First-principles data

Q: What does HSE06-D3//r2SCAN+rVV10 give for iPrOH adsorbed on Si(100)-(2×1), with one Cl on each dimer atom (coverage 0.85 per nm², intact) (remark: not checked against measurements)?
A: The E_slab+ads − E_slab − E_ads,free is -0.28 eV.

Q: What does ωB97M-V//r2SCAN+rVV10 give for Al(tBu)3 adsorbed on α-cristobalite SiO2(101) with 4.9 single silanols per nm² (coverage 0.61 per nm², intact) (remark: the same calculation in r2SCAN+rVV10 missed its lab check)?
A: The E_slab+ads − E_slab − E_ads,free is -1.59 eV.

Task: estimate the ωB97M-V//r2SCAN+rVV10 result for SiMe3(NHSiMe3) adsorbed on amorphous HfO2 with 6.7 OH per nm² (adsorbed without dissociation, 0.84/nm²) (remark: not checked against measurements; one small patch, and a learned potential made the glass).
Answer: E_slab+ads − E_slab − E_ads,free -1.14 eV

Task: estimate the ωB97M-V//r2SCAN+rVV10 result for propene adsorbed on hydroxylated α-Al2O3(0001), with 15.3 bridging OH per nm² (coverage 0.73 per nm², intact) (remark: not checked against measurements).
Answer: E_slab+ads − E_slab − E_ads,free -0.41 eV